Simulation summary

HSEsol gives the Mg_Al–Si_Al complex in rhombohedral lanthanum aluminum oxide (space group #167) (in its lowest form at each charge) (remark: rough, as the host's stress is far from linear; the supercell may bias an open shell's anisotropy; not checked against measurements) a lowest principal value of the elastic dipole (positive if it expands the crystal) (charge +1, Fermi level at the valence band top) of -3.2 eV, a middle principal value of the elastic dipole (positive if it expands the crystal) (charge +1, Fermi level at the valence band top) of 5.9 eV and a highest principal value of the elastic dipole (positive if it expands the crystal) (charge +1, Fermi level at the valence band top) of 7.5 eV. r2SCAN meta-GGA predicts that the Cl_O–N_O complex in alpha-aluminium oxide (in its lowest form at each charge) (remark: the supercell may bias an open shell's anisotropy; not checked against measurements) has a lowest principal value of the elastic dipole (positive if it expands the crystal) (charge +1, Fermi level at the valence band top) of 15.3 eV, a middle principal value of the elastic dipole (positive if it expands the crystal) (charge +1, Fermi level at the valence band top) of 19.0 eV and a highest principal value of the elastic dipole (positive if it expands the crystal) (charge +1, Fermi level at the valence band top) of 31.3 eV. HSE06 hybrid DFT predicts that the point defect Brᵢ in rutile germanium oxide (space group #136) (in the lowest form on its migration path) (remark: not checked against measurements) has a lowest principal value of the elastic dipole (positive if it expands the crystal) (charge +1, Fermi level at the valence band top) of 30.8 eV, a middle principal value of the elastic dipole (positive if it expands the crystal) (charge +1, Fermi level at the valence band top) of 41.5 eV and a highest principal value of the elastic dipole (positive if it expands the crystal) (charge +1, Fermi level at the valence band top) of 47.1 eV. DD-r²SCAN gives the Ca_Ga–Va_N complex in gallium(III) nitride (GaN) (in its lowest form at each charge) (remark: not checked against measurements) a lowest principal value of the elastic dipole (positive if it expands the crystal) (charge 0) of 5.3 eV, a middle principal value of the elastic dipole (positive if it expands the crystal) (charge 0) of 7.5 eV and a highest principal value of the elastic dipole (positive if it expands the crystal) (charge 0) of 13.3 eV. DD-r²SCAN gives the C_Si–P_Si complex in 4H-carborundum (space group #186) (in its lowest form at each charge) (remark: not checked against measurements) a lowest principal value of the elastic dipole (positive if it expands the crystal) (charge -1, Fermi level at the valence band top) of -18.2 eV, a middle principal value of the elastic dipole (positive if it expands the crystal) (charge -1, Fermi level at the valence band top) of -14.9 eV and a highest principal value of the elastic dipole (positive if it expands the crystal) (charge -1, Fermi level at the valence band top) of 3.6 eV. HSE06 hybrid DFT predicts that the Cu_Zn–S_O complex in zinc(II) oxide (ZnO) (in its lowest form at each charge) (remark: not checked against measurements) has a lowest principal value of the elastic dipole (positive if it expands the crystal) (charge +1, Fermi level at the valence band top) of 9.4 eV, a middle principal value of the elastic dipole (positive if it expands the crystal) (charge +1, Fermi level at the valence band top) of 10.4 eV and a highest principal value of the elastic dipole (positive if it expands the crystal) (charge +1, Fermi level at the valence band top) of 14.1 eV. HSE06 hybrid DFT predicts that the point defect Sc_Y in cubic yttrium(III) oxide (space group #206) (in its lowest form at each charge) (remark: not checked against measurements) has a lowest principal value of the elastic dipole (positive if it expands the crystal) (charge 0) of -7.9 eV, a middle principal value of the elastic dipole (positive if it expands the crystal) (charge 0) of -7.9 eV and a highest principal value of the elastic dipole (positive if it expands the crystal) (charge 0) of -5.8 eV. r2SCAN meta-GGA gives the Si_Al–Va_Al complex in aluminium arsenide (AlAs) (in its lowest form at each charge) (remark: not checked against measurements) a lowest principal value of the elastic dipole (positive if it expands the crystal) (charge -2, Fermi level at the valence band top) of -7.6 eV, a middle principal value of the elastic dipole (positive if it expands the crystal) (charge -2, Fermi level at the valence band top) of -7.0 eV and a highest principal value of the elastic dipole (positive if it expands the crystal) (charge -2, Fermi level at the valence band top) of -6.2 eV. HSE06 hybrid DFT gives the point defect Niᵢ in gallium(III) phosphide (GaP) (in the lowest form on its migration path) (remark: not checked against measurements) a lowest principal value of the elastic dipole (positive if it expands the crystal) (charge 0) of 2.6 eV, a middle principal value of the elastic dipole (positive if it expands the crystal) (charge 0) of 2.6 eV and a highest principal value of the elastic dipole (positive if it expands the crystal) (charge 0) of 4.4 eV. HSE06 hybrid DFT predicts that the S_O–Zn_Ga complex in beta-gallia (space group #12) (in its lowest form at each charge) (remark: not checked against measurements) has a lowest principal value of the elastic dipole (positive if it expands the crystal) (charge +3, Fermi level at the valence band top) of 12.4 eV, a middle principal value of the elastic dipole (positive if it expands the crystal) (charge +3, Fermi level at the valence band top) of 22.6 eV and a highest principal value of the elastic dipole (positive if it expands the crystal) (charge +3, Fermi level at the valence band top) of 39.1 eV. HSE06 hybrid DFT predicts that Pt on C's site in C (space group Fd-3m) (in its lowest form at each charge) has a lowest principal value of the elastic dipole (positive if it expands the crystal) (charge +1, Fermi level at the valence band top) of 35.6 eV, a middle principal value of the elastic dipole (positive if it expands the crystal) (charge +1, Fermi level at the valence band top) of 35.6 eV and a highest principal value of the elastic dipole (positive if it expands the crystal) (charge +1, Fermi level at the valence band top) of 48.8 eV. HSE06 hybrid DFT predicts that Se on Si's site next to a vacancy of Si in diamond cubic Si (space group Fd-3m) (in its lowest form at each charge) has a lowest principal value of the elastic dipole (positive if it expands the crystal) (charge +1, Fermi level at the valence band top) of -20.6 eV, a middle principal value of the elastic dipole (positive if it expands the crystal) (charge +1, Fermi level at the valence band top) of -3.8 eV and a highest principal value of the elastic dipole (positive if it expands the crystal) (charge +1, Fermi level at the valence band top) of 3.2 eV. DD-r²SCAN gives the Al_Zr–N_O complex in m-zirconium oxide (in its lowest form at each charge) (remark: the supercell may bias an open shell's anisotropy; not checked against measurements) a lowest principal value of the elastic dipole (positive if it expands the crystal) (charge +3, Fermi level at the valence band top) of -5.4 eV, a middle principal value of the elastic dipole (positive if it expands the crystal) (charge +3, Fermi level at the valence band top) of 4.3 eV and a highest principal value of the elastic dipole (positive if it expands the crystal) (charge +3, Fermi level at the valence band top) of 6.7 eV. DD-r²SCAN predicts that the Al_Si–F_O complex in zircon (ZrSiO₄) (in its lowest form at each charge) (remark: the supercell may bias an open shell's anisotropy; not checked against measurements) has a lowest principal value of the elastic dipole (positive if it expands the crystal) (charge -1, Fermi level at the valence band top) of 10.8 eV, a middle principal value of the elastic dipole (positive if it expands the crystal) (charge -1, Fermi level at the valence band top) of 12.8 eV and a highest principal value of the elastic dipole (positive if it expands the crystal) (charge -1, Fermi level at the valence band top) of 19.9 eV. DD-r²SCAN gives the P_In–Si_In complex in indium(III) phosphide (InP) (in its lowest form at each charge) a lowest principal value of the elastic dipole (positive if it expands the crystal) (charge +1, Fermi level at the valence band top) of -17.9 eV, a middle principal value of the elastic dipole (positive if it expands the crystal) (charge +1, Fermi level at the valence band top) of -16.8 eV and a highest principal value of the elastic dipole (positive if it expands the crystal) (charge +1, Fermi level at the valence band top) of 1.7 eV. HSE06 hybrid DFT predicts that the N_O–Nb_Sn complex in rutile stannic oxide (in its lowest form at each charge) (remark: the pair may not be bound; the supercell may bias an open shell's anisotropy; not checked against measurements) has a lowest principal value of the elastic dipole (positive if it expands the crystal) (charge +1, Fermi level at the valence band top) of -1.3 eV, a middle principal value of the elastic dipole (positive if it expands the crystal) (charge +1, Fermi level at the valence band top) of 1.4 eV and a highest principal value of the elastic dipole (positive if it expands the crystal) (charge +1, Fermi level at the valence band top) of 2.2 eV. r2SCAN meta-GGA gives Ga on Ge's site next to a vacancy of Ge in diamond-cubic Ge (space group Fd-3m) (in its lowest form at each charge) a lowest principal value of the elastic dipole (positive if it expands the crystal) (charge 0) of -9.6 eV, a middle principal value of the elastic dipole (positive if it expands the crystal) (charge 0) of -5.4 eV and a highest principal value of the elastic dipole (positive if it expands the crystal) (charge 0) of -2.0 eV. HSE06 hybrid DFT gives the B_Be–F_O complex in wurtzite beryllia (in its lowest form at each charge) (remark: not checked against measurements) a lowest principal value of the elastic dipole (positive if it expands the crystal) (charge -1, Fermi level at the valence band top) of 4.0 eV, a middle principal value of the elastic dipole (positive if it expands the crystal) (charge -1, Fermi level at the valence band top) of 18.0 eV and a highest principal value of the elastic dipole (positive if it expands the crystal) (charge -1, Fermi level at the valence band top) of 23.6 eV. HSE06 hybrid DFT predicts that the Ca_Al–S_N complex in aluminium nitride (AlN) (in its lowest form at each charge) (remark: the pair may not be bound; not checked against measurements) has a lowest principal value of the elastic dipole (positive if it expands the crystal) (charge +2, Fermi level at the valence band top) of 27.9 eV, a middle principal value of the elastic dipole (positive if it expands the crystal) (charge +2, Fermi level at the valence band top) of 28.1 eV and a highest principal value of the elastic dipole (positive if it expands the crystal) (charge +2, Fermi level at the valence band top) of 38.8 eV. DD-r²SCAN gives Al on Si's site next to B on Si's site in Si2N2O (space group Cmc21) (in its lowest form at each charge) (remark: the supercell may bias an open shell's anisotropy; not checked against measurements) a lowest principal value of the elastic dipole (positive if it expands the crystal) (charge -1, Fermi level at the valence band top) of -2.6 eV, a middle principal value of the elastic dipole (positive if it expands the crystal) (charge -1, Fermi level at the valence band top) of 1.0 eV and a highest principal value of the elastic dipole (positive if it expands the crystal) (charge -1, Fermi level at the valence band top) of 1.8 eV. HSE06 hybrid DFT predicts that the Al_Hf–Ti_Hf complex in hafnium zirconate (HfZrO₄) (space group #7) (an ordered alloy, in its lowest form at each charge) (remark: the supercell may bias an open shell's anisotropy; not checked against measurements) has a lowest principal value of the elastic dipole (positive if it expands the crystal) (charge -2, Fermi level at the valence band top) of -6.4 eV, a middle principal value of the elastic dipole (positive if it expands the crystal) (charge -2, Fermi level at the valence band top) of -0.4 eV and a highest principal value of the elastic dipole (positive if it expands the crystal) (charge -2, Fermi level at the valence band top) of 5.7 eV. r2SCAN meta-GGA predicts that the Si_Hf–Ti_Hf complex in orthorhombic hafnium dioxide (HfO₂) (space group #29) (in its lowest form at each charge) (remark: not checked against measurements) has a lowest principal value of the elastic dipole (positive if it expands the crystal) (charge 0) of -18.4 eV, a middle principal value of the elastic dipole (positive if it expands the crystal) (charge 0) of -11.7 eV and a highest principal value of the elastic dipole (positive if it expands the crystal) (charge 0) of 8.0 eV. r2SCAN meta-GGA gives the O_N–S_N complex in cubic boron nitride (BN) (space group #216) (in its lowest form at each charge) (remark: not checked against measurements) a lowest principal value of the elastic dipole (positive if it expands the crystal) (charge 0) of 11.8 eV, a middle principal value of the elastic dipole (positive if it expands the crystal) (charge 0) of 26.5 eV and a highest principal value of the elastic dipole (positive if it expands the crystal) (charge 0) of 58.5 eV. HSE06 hybrid DFT gives Be on Ga's site next to a vacancy of Sb in zinc-blende GaSb (space group F-43m) (in its lowest form at each charge) (remark: not checked against measurements) a lowest principal value of the elastic dipole (positive if it expands the crystal) (charge 0) of -16.9 eV, a middle principal value of the elastic dipole (positive if it expands the crystal) (charge 0) of -5.3 eV and a highest principal value of the elastic dipole (positive if it expands the crystal) (charge 0) of -3.0 eV. DFT (PBEsol) gives the point defect Pdᵢ in hexagonal lanthanum(III) oxide (in the lowest form on its migration path) (remark: a rival form or path lies close; not checked against measurements) a lowest principal value of the elastic dipole (positive if it expands the crystal) (charge 0) of 12.4 eV, a middle principal value of the elastic dipole (positive if it expands the crystal) (charge 0) of 13.5 eV and a highest principal value of the elastic dipole (positive if it expands the crystal) (charge 0) of 25.7 eV. r2SCAN meta-GGA gives Zr on Sc's site next to a vacancy of Sc in cubic Sc2O3 (space group Ia-3) (in the lowest form on its migration path) (remark: a rival form or path lies close; not checked against measurements) a lowest principal value of the elastic dipole (positive if it expands the crystal) (charge -2, Fermi level at the valence band top) of 6.8 eV, a middle principal value of the elastic dipole (positive if it expands the crystal) (charge -2, Fermi level at the valence band top) of 7.9 eV and a highest principal value of the elastic dipole (positive if it expands the crystal) (charge -2, Fermi level at the valence band top) of 15.3 eV. HSE06 hybrid DFT predicts that the point defect Niᵢ in alpha-calcium difluoride (in the lowest form on its migration path) (remark: not checked against measurements) has a lowest principal value of the elastic dipole (positive if it expands the crystal) (charge 0) of 7.0 eV, a middle principal value of the elastic dipole (positive if it expands the crystal) (charge 0) of 13.6 eV and a highest principal value of the elastic dipole (positive if it expands the crystal) (charge 0) of 18.2 eV. RPBE predicts that the Mg_Ni–Va_Ni complex in nickel (Ni) (in the lowest form on its migration path) (remark: this method missed its lab check) has a lowest principal value of the elastic dipole (positive if it expands the crystal) of -1.1 eV, a middle principal value of the elastic dipole (positive if it expands the crystal) of 2.1 eV and a highest principal value of the elastic dipole (positive if it expands the crystal) of 3.3 eV. HSE06 hybrid DFT gives the Ti_Si–Hᵢ complex in β-trisilicon tetranitride (in its lowest form at each charge) (remark: not checked against measurements) a lowest principal value of the elastic dipole (positive if it expands the crystal) (charge +1, Fermi level at the valence band top) of 11.4 eV, a middle principal value of the elastic dipole (positive if it expands the crystal) (charge +1, Fermi level at the valence band top) of 14.5 eV and a highest principal value of the elastic dipole (positive if it expands the crystal) (charge +1, Fermi level at the valence band top) of 16.3 eV. DD-r²SCAN gives the Sn_In–Oᵢ complex in bixbyite indium sesquioxide (in its lowest form at each charge) (remark: not checked against measurements) a lowest principal value of the elastic dipole (positive if it expands the crystal) (charge +1, Fermi level at the valence band top) of 3.0 eV, a middle principal value of the elastic dipole (positive if it expands the crystal) (charge +1, Fermi level at the valence band top) of 6.7 eV and a highest principal value of the elastic dipole (positive if it expands the crystal) (charge +1, Fermi level at the valence band top) of 11.9 eV. r2SCAN meta-GGA gives interstitial Ta in zinc-blende GaAs (space group F-43m) (in its lowest form at each charge) a lowest principal value of the elastic dipole (positive if it expands the crystal) (charge +1, Fermi level at the valence band top) of 5.0 eV, a middle principal value of the elastic dipole (positive if it expands the crystal) (charge +1, Fermi level at the valence band top) of 7.7 eV and a highest principal value of the elastic dipole (positive if it expands the crystal) (charge +1, Fermi level at the valence band top) of 7.7 eV.